Simulation summary

Crystal  Case  Functional  Remark  Result
the gas-phase reaction MoI3 + SiH4 → MoHI2 + SiH3I  -  PBE0-D3(BJ)  not checked against measurements; the saddle lies below the separated products; oxidative addition wasn't searched  enthalpy of activation at 298 K (one step, relative to separated reactants) 29.2 kJ mol⁻¹; activation entropy ΔS‡ at 298 K and 1 bar, elementary step, referenced to the isolated reactants -144 J/(mol K)
the gas-phase reaction SiCl4 + H2S → SiCl3(SH) + HCl  -  ωB97M(2)//PBE0-D3(BJ)  not checked against measurements; the barrier from the reactants' complex may be much higher  enthalpy of activation at 298 K (one step, relative to separated reactants) 168.3 kJ mol⁻¹
the gas-phase reaction AlH2(EtCp) → AlH2(CH3) + cyclo[C(CH2)CHCHCHCH]  -  optB88-vdW//PBE0-D3(BJ)  the same calculation in ωB97M-V missed its lab check on main-group barriers; a bond opens before this saddle, over an unknown barrier  single-step activation enthalpy at 298 K 164.8 kJ mol⁻¹
gas-phase ligand exchange Ni(CH2CHCH2)Cp + SiH2Cl2 → NiCpCl + SiH2ClCH2CHCH2  -  r2SCAN-D4//ωB97X-D3(BJ)  not checked against measurements; spin-contaminated; part of the path wasn't followed, so the barrier may be higher  enthalpy of activation at 298 K (singlet pathway, from separated reactants) 107.3 kJ mol⁻¹
gas-phase reaction SiPh(OMe)3 + HF → SiF(OMe)3 + C6H6  -  r2SCAN-D4//PBE0-D3(BJ)  not checked against measurements; the barrier from the reactants' complex may be much higher  enthalpy of activation at 298 K (one step, relative to separated reactants) 92.1 kJ mol⁻¹
gas-phase reaction MoOBr4 + H2 → Mo(O)HBr3 + HBr  -  ωB97M(2)//PBE0-D3(BJ)  not checked against measurements  enthalpy of activation at 298 K (one step, relative to separated reactants) 119.1 kJ mol⁻¹
the gas-phase reaction YMe3 + H2O → YMe2(OH) + CH4  -  r2SCAN-D4//PBE0-D3(BJ)  not checked against measurements; the reactants first form a complex; the barrier from the reactants' complex may be much higher  enthalpy of activation at 298 K (one step, relative to separated reactants) -103.4 kJ mol⁻¹
gas-phase reaction HfCl4 + cyclo[OSiH2OSiH2] → Hf(OSiH2OSiH2Cl)Cl3  second reactant: a molecular model of a siloxane ring of two Si; surface modeled: silica  PW6B95-D3(BJ)//ωB97X-D3(BJ)  not checked against measurements  enthalpy of activation at 298 K (singlet pathway, from separated reactants) -48.5 kJ mol⁻¹
gas-phase reaction SiCl(CH3)3 + SiF(OH)(OSiH3)2 → Si(CH3)3(OSiF(OSiH3)2) + HCl  second reactant: a molecular model of a silanol beside a fluoride; surface modeled: silica  ωB97M-V//ωB97X-D3(BJ)  not checked against measurements  enthalpy of activation at 298 K (singlet pathway, from separated reactants) 101.9 kJ mol⁻¹
gas-phase protolytic ligand exchange between TiCl4 and HN(CH3)2 forming Ti(N(CH3)2)Cl3 and HCl  -  PBE0-D3(BJ)//ωB97X-D3(BJ)  the same calculation in ωB97M-V missed its lab check on activation energies  enthalpy of activation at 298 K (singlet pathway, from separated reactants) 35.2 kJ mol⁻¹
reaction of HfCl4 with HI to form HfCl3I and HCl in the gas phase  -  r2SCAN-D4//ωB97X-D3(BJ)  the same calculation in ωB97M-V missed its lab check on activation energies  enthalpy of activation at 298 K (singlet pathway, from separated reactants) 21.5 kJ mol⁻¹
gas-phase reaction SiH2(NHtBu)2 → Si(NHtBu)2 + H2  -  CCSD(T)//PBE0-D3(BJ)  the same calculation in ωB97M-V missed its lab check  single-step enthalpy barrier at 298 K 293.9 kJ mol⁻¹
gas-phase reaction Si(CH3)3(NHSi(CH3)3) + cyclo[CH2SiH2CH2SiH2] → Si(CH3)3(CH2SiH2CH2SiH2NHSi(CH3)3)  second reactant: a molecular model of a carbosilane ring of two Si; surface modeled: a low-k organosilicate  PW6B95-D3(BJ)//ωB97X-D3(BJ)  not checked against measurements  enthalpy of activation at 298 K (singlet pathway, from separated reactants) 149.6 kJ mol⁻¹
gas-phase protolysis MoH2Cp2 + HCl → MoHCp2Cl + H2  -  PW6B95-D3(BJ)//ωB97X-D3(BJ)  the same calculation in ωB97M-V missed its lab check on activation energies  enthalpy of activation at 298 K (singlet pathway, from separated reactants) 93.5 kJ mol⁻¹
vapor-phase conversion of Co(CH2CHCH2)(CO)2 into Co(CH2CHCH2)(SiH2Cl)Cl(CO)2 via SiH2Cl2 oxidative addition  -  ωB97M-V//ωB97X-D3(BJ)  this method missed its lab check on activation energies  enthalpy of activation at 298 K (singlet pathway, from separated reactants) 50.4 kJ mol⁻¹
gas-phase reaction Co(iPr-amd)2 → Co(iPr-amd)(CH3) + CH3CH(CH3)NC(CH3)NCHCH3  iPr-amd: N,N'-diisopropylacetamidinate  ωB97M(2)//PBE0-D3(BJ)  the same calculation in ωB97M-V missed its lab check on main-group barriers; the saddle lies below the separated products  single-step activation enthalpy at 298 K 212.6 kJ mol⁻¹
the gas-phase oxygen transfer MoO2(acac)2 + CO → MoO(acac)2 + CO2  acac: acetylacetonate  PW6B95-D3(BJ)//ωB97X-D3(BJ)  the same calculation in ωB97M-V missed its lab check on activation energies; spin-contaminated  enthalpy of activation at 298 K (singlet pathway, from separated reactants) 113.0 kJ mol⁻¹
the gas-phase reaction InH2Cl → InH + HCl  -  PBE0-D3(BJ)  not checked against measurements  single-step enthalpy barrier at 298 K 170.1 kJ mol⁻¹; entropy of activation at 298 K and 1 bar (one step) 7 J/(mol K)
gas-phase reaction Cu(OEt) → Cu(OH) + C2H4  -  r2SCAN-D4//PBE0-D3(BJ)  not checked against measurements  single-step enthalpy barrier at 298 K 193.1 kJ mol⁻¹
gas-phase reaction BaEt2 → BaHEt + C2H4  -  ωB97M(2)//PBE0-D3(BJ)  not checked against measurements; the saddle lies below the separated products  single-step enthalpy barrier at 298 K 80.2 kJ mol⁻¹
the gas-phase reaction AlH3 + H2S → AlH2(SH) + H2  -  PBE0-D3(BJ)  not checked against measurements; the barrier from the reactants' complex may be much higher  enthalpy of activation at 298 K (one step, relative to separated reactants) -20.8 kJ mol⁻¹; activation entropy ΔS‡ at 298 K and 1 bar, elementary step, referenced to the isolated reactants -129 J/(mol K)
the gas-phase reaction MoOBr3 + H2 → Mo(O)HBr2 + HBr  -  r2SCAN-D4//PBE0-D3(BJ)  not checked against measurements  enthalpy of activation at 298 K (one step, relative to separated reactants) 111.9 kJ mol⁻¹
gas-phase reaction TiH(NEt2)3 → Ti(NEt2)2 + HNEt2  -  ωB97M(2)//PBE0-D3(BJ)  not checked against measurements; the saddle lies below the separated products; the program warned about an electronic state; the products need a change of spin  single-step enthalpy barrier at 298 K 210.5 kJ mol⁻¹
the gas-phase reaction HfCp2Cl2 + SiH(OSiH3)3 → Hf(Si(OSiH3)3)CpCl2 + CpH  second reactant: a molecular model of a hydride; surface modeled: silica  r2SCAN-D4//ωB97X-D3(BJ)  not checked against measurements  enthalpy of activation at 298 K (singlet pathway, from separated reactants) 222.2 kJ mol⁻¹